* Σ9(11 11 1̄)/(1̄1̄1)[11̄0] asymmetric tilt GB in fcc Rh: PBEsol + Landauer transport (remark: the same calculation in r2SCAN missed its lab check) specific resistance 0.408 fΩ m², mean electron reflection probability (incident from the (11 11 -1) grain) 48.9 %, mean electron reflection probability (incident from the (-1-11) grain) 46.6 %, Landauer conductance per area 1.172 ×10¹⁵ S/m²
* hcp Ru(0001) / 7.1 O atoms per nm² / fcc Rh(111) junction, from bottom to top, strain no more than 0.3%, close-packed rows aligned: PBEsol + Landauer transport (remark: the same calculation in r2SCAN missed its lab check on sharp joins of pure metals; an idealized interface) specific resistance 0.608 fΩ m², mean electron reflection probability (incident from the lower Ru) 48.1 %, mean electron reflection probability (incident from the upper Rh) 59.3 %, Landauer conductance per area 0.8839 ×10¹⁵ S/m²
* the Σ5 (310)[001] symmetric tilt grain boundary in fcc Al: r2SCAN + Landauer transport (remark: this method missed its lab check) specific resistance 0.349 fΩ m², mean electron reflection probability 33.4 %, Landauer conductance per area 0.9575 ×10¹⁵ S/m²
* Σ87 (11 -7 2)[11-2] symmetric tilt grain boundary in bcc Ta: PBEsol + SOC + Landauer transport (remark: the same calculation in r2SCAN missed its lab check; may depend on the cell's size) specific resistance 0.729 fΩ m², mean electron reflection probability 56.2 %, Landauer conductance per area 0.7711 ×10¹⁵ S/m²
* asymmetric 52.2° grain boundary (5 -11 3)/(-5 -9 7) (Σ31) in L12 Al3Sc: LAK + Landauer transport (remark: the same calculation in r2SCAN missed its lab check on pure metals' clean boundaries) specific resistance 1.92 fΩ m², mean electron reflection probability (incident from the (5 -11 3) grain) 52.4 %, mean electron reflection probability (incident from the (-5 -9 7) grain) 51.2 %, Landauer conductance per area 0.2701 ×10¹⁵ S/m²
* Σ9(111)/(1̄1̄5)[11̄0] asymmetric tilt GB in fcc Cu: r2SCAN + Landauer transport (remark: this method missed its lab check; a lower structure may exist) specific resistance 0.143 fΩ m², mean electron reflection probability (incident from the (111) grain) 13.3 %, mean electron reflection probability (incident from the (-1-15) grain) 14.4 %, Landauer conductance per area 0.9677 ×10¹⁵ S/m²
* C54-TiSi₂(001)/C (6.8 nm⁻²)/C54-TiSi₂(001) junction, bottom → top, 0° between close-packed rows, axes a < b < c: LAK + Landauer transport (remark: the same calculation in r2SCAN missed its lab check on sharp joins of pure metals; an idealized interface; a lower structure may exist) specific resistance 2.88 fΩ m², mean electron reflection probability 61.0 %, Landauer conductance per area 0.2119 ×10¹⁵ S/m²
* CsCl-structure RhAl(110) / 7-plane N-terminated rock-salt TaN(111) / CsCl-structure RhAl(110), lowest layer named first, shared in-plane supercell holding 8:12:8 surface cells, peak strain 2.9%, angle between close-packed rows across the lower interface 7°, across the upper 7°: r2SCAN + Landauer transport (remark: this method missed its lab check on sharp joins of pure metals; an idealized interface; a layer is distorted or partly rebuilt) specific resistance 15.4 fΩ m², mean electron reflection probability 86.0 %, Landauer conductance per area 0.05598 ×10¹⁵ S/m²
* Σ25 (430)[001] symmetric tilt grain boundary in bcc W: PBEsol + Landauer transport (remark: the same calculation in r2SCAN missed its lab check) specific resistance 0.873 fΩ m², mean electron reflection probability 44.0 %, Landauer conductance per area 0.5048 ×10¹⁵ S/m²
* N-intercalated hcp Ru(101̄0) / hcp Ru(101̄0) junction at 6.9 N atoms per nm², lower layer first, close-packed rows parallel: PBEsol + Landauer transport (remark: the same calculation in r2SCAN missed its lab check on sharp joins of pure metals; an idealized interface) specific resistance 0.731 fΩ m², mean electron reflection probability 50.7 %, Landauer conductance per area 0.6941 ×10¹⁵ S/m²
* the hcp Ru(0001) / 11 atomic planes of Ta-terminated rock-salt TaN(111) / hcp Ru(0001) junction, listed from the bottom up, matched at 4:3:4 surface cells, strained by up to 0.3%, each crystal's close-packed rows turned from the last one's by 30° then 30°: r2SCAN + Landauer transport (remark: this method missed its lab check on sharp joins of pure metals; an idealized interface) specific resistance 1.67 fΩ m², mean electron reflection probability 73.6 %, Landauer conductance per area 0.4397 ×10¹⁵ S/m²
* hcp Ru(0001) / ~10 Å melt-quenched Ti₃SiN₄ / hcp Ru(0001) junction, energetically most favorable of 3 small supercell samples, bottom-to-top layer order, in-plane alignment with close-packed rows parallel: LAK + Landauer transport (remark: the same calculation in r2SCAN missed its lab check on sharp joins of pure metals; a learned potential made the glass) specific resistance 7.83 fΩ m², mean electron reflection probability 93.0 %, Landauer conductance per area 0.1187 ×10¹⁵ S/m²
* W2N (fcc metal with ordered N in half of its octahedral holes)(001) / fcc Cu(111) junction, stacking from bottom to top, 3:10 coincidence cell, strain ≤ 1.1%, close-packed rows rotated by 14° from one crystal to the next: PBEsol + Landauer transport (remark: the same calculation in r2SCAN missed its lab check on sharp joins of pure metals; an idealized interface; may not be converged) specific resistance 2.78 fΩ m², mean electron reflection probability (incident from the lower W2N) 66.2 %, mean electron reflection probability (incident from the upper Cu) 77.0 %, Landauer conductance per area 0.2574 ×10¹⁵ S/m²
* the fcc Rh(111) / fcc Ir(111) junction, the lowest in energy of 3 small samples, listed from the bottom up, strained by up to 0.6%, close-packed rows parallel, with about 25% of the atoms exchanged at random between the two interfacial planes: PBEsol + Landauer transport (remark: the same calculation in r2SCAN missed its lab check on sharp joins of pure metals; the mixing is imposed, and needn't be stable) specific resistance 0.0639 fΩ m², mean electron reflection probability (incident from the lower Rh) 16.8 %, mean electron reflection probability (incident from the upper Ir) 6.31 %, Landauer conductance per area 1.807 ×10¹⁵ S/m²
* the hcp Ru(0001) / W-terminated W5Si3-type W5Si3(110) junction, listed from the bottom up, matched at 16:3 surface cells, strained by up to 0.9%, each crystal's close-packed rows turned from the last one's by 9°: PBEsol + Landauer transport (remark: the same calculation in r2SCAN missed its lab check on sharp joins of pure metals; an idealized interface; a lower structure may exist) specific resistance 2.24 fΩ m², mean electron reflection probability (incident from the lower Ru) 83.2 %, mean electron reflection probability (incident from the upper W5Si3) 42.4 %, Landauer conductance per area 0.2809 ×10¹⁵ S/m²
* Σ7 (21-30)[0001] symmetric tilt grain boundary in AlB2-type TiB2: PBEsol + Landauer transport (remark: the same calculation in r2SCAN missed its lab check on pure metals' clean boundaries) specific resistance 2.51 fΩ m², mean electron reflection probability 46.4 %, Landauer conductance per area 0.1851 ×10¹⁵ S/m²
* Σ3 (110) twist grain boundary in rock-salt ZrN: PBEsol + Landauer transport (remark: the same calculation in r2SCAN missed its lab check on pure metals' clean boundaries) specific resistance 2.80 fΩ m², mean electron reflection probability 76.1 %, Landauer conductance per area 0.2716 ×10¹⁵ S/m²
* the bcc W(001) / 4 atomic planes of rock-salt TiN(001) / bcc W(001) junction, listed from the bottom up, strained by up to 2.9%, close-packed rows parallel: PBEsol + SOC + Landauer transport (remark: the same calculation in r2SCAN missed its lab check on sharp joins of pure metals; an idealized interface) specific resistance 6.64 fΩ m², mean electron reflection probability 85.2 %, Landauer conductance per area 0.1284 ×10¹⁵ S/m²
* Os₂Al₃-type Ru₂Al₃(110)–Cl–Os₂Al₃-type Ru₂Al₃(110) junction with 8 Cl atoms per nm², lower layer first, close-packed rows parallel: LAK + Landauer transport (remark: the same calculation in r2SCAN missed its lab check on sharp joins of pure metals; an idealized interface) specific resistance 4.48 fΩ m², mean electron reflection probability 69.5 %, Landauer conductance per area 0.1551 ×10¹⁵ S/m²
* (112̄1) twin grain boundary in WC-structured TaN: r2SCAN + Landauer transport (remark: this method missed its lab check on pure metals' clean boundaries; sensitive to the cell, as the crystal has few channels) specific resistance 38.7 fΩ m², mean electron reflection probability 56.0 %, Landauer conductance per area 0.01446 ×10¹⁵ S/m²
* W-terminated WC-type WC(0001) / fcc Rh(111) junction, stacking from bottom to top, 13:16 coincidence cell, strain ≤ 1.2%, close-packed rows rotated by 14° from one crystal to the next: r2SCAN + Landauer transport (remark: this method missed its lab check on sharp joins of pure metals; an idealized interface; it has moments that may be an artifact; a lower structure may exist) specific resistance 5.42 fΩ m², mean electron reflection probability (incident from the lower WC) 40.5 %, mean electron reflection probability (incident from the upper Rh) 94.4 %, Landauer conductance per area 0.1244 ×10¹⁵ S/m²
* bcc Mo(110)/C40 NbSi₂(0001) interface, stacking from bottom to top, 11:4 coincidence cell, strain ≤ 2.4%, close-packed rows rotated by 11° from one crystal to the next: LAK + Landauer transport (remark: the same calculation in r2SCAN missed its lab check on sharp joins of pure metals; an idealized interface) specific resistance 2.34 fΩ m², mean electron reflection probability (incident from the lower Mo) 78.4 %, mean electron reflection probability (incident from the upper NbSi2) 31.8 %, Landauer conductance per area 0.2356 ×10¹⁵ S/m²
* BCC Mo(110)/BCC Mo(110) contact with a cubic (B1) TaC(001) interlayer 4 atomic layers thick, lowest layer named first, shared in-plane supercell holding 7:5:7 surface cells, peak strain 0.8%, angle between close-packed rows across the lower interface 9°, across the upper 9°: LAK + Landauer transport (remark: the same calculation in r2SCAN missed its lab check on sharp joins of pure metals; an idealized interface) specific resistance 2.82 fΩ m², mean electron reflection probability 75.7 %, Landauer conductance per area 0.2688 ×10¹⁵ S/m²
* the fcc Cu(111) / about 20 Å of melt-quenched TaN / fcc Cu(111) junction, mean of 3 small samples, listed from the bottom up, close-packed rows parallel, the two leads aligned: r2SCAN + Landauer transport (remark: this method missed its lab check on sharp joins of pure metals; a learned potential made the glass) specific resistance 7.18 fΩ m²